First-principles data

Task: estimate the HSE06 result for In3Ga3P4As2 [C222] (1/1 superlattice).
Answer: mean nearest-neighbour (NN) distance of gallium for a coordination number of 4 2.424 Å